Computed values

- gas-phase formation of Sn(SiH3)Cl and SiH3Cl from SnCl2 and Si2H6 by silylation: ωB97X-D3(BJ) reaction entropy at 298 K and 1 bar 10.7 J/(mol K), zero-point contribution to the reaction enthalpy 1.0 kJ/mol
- pristine Ru(0001), reaction Ru(EtCp)2 → C14H17Ru* + H* (by C-H scission; Ru(EtCp)2 = bis(ethylcyclopentadienyl)ruthenium) at a full inhibitor layer of diethyl disulfide (bound by Et2S2 → 2 C2H5S*; 2.5 per nm²), 1.57 nm² cell, gas at 10 Pa: transition-state theory on r²SCAN+rVV10 (remark: not checked against measurements; an unconfirmed saddle; assumes that the H is carried off; the inhibitors move aside, over an unknown barrier; with estimated vibrations) log10 of the net rate per site in s⁻¹, ignoring competing reactions (150 °C) -2.9, log10 of the net rate per site in s⁻¹, ignoring competing reactions (250 °C) -2.6, log10 of the net rate per site in s⁻¹, ignoring competing reactions (350 °C) -2.4
- monoclinic HfO2 (P2_1/c), defect pair of Zr on the Hf site and interstitial N, charge +1, C1 symmetry, local vibrational mode: the only one: HSE06 at r²SCAN's lattice (remark: its lab check passed, but had no case like this) harmonic wavenumber 950 cm-1
- otherwise H-covered Ge(001)-2×1, reaction Cl* + H* → HCl(g) (recombinative desorption) at the two atoms of one dimer (Ge-Cl and Si-H), 2.56 nm² cell: HSE06-D3(BJ)//r²SCAN+rVV10 (remark: not checked against measurements) reaction energy (to the separated products) 2.41 eV, reaction energy (to the adsorbed products, before desorption) 2.24 eV, desorption energy of the gaseous product 0.18 eV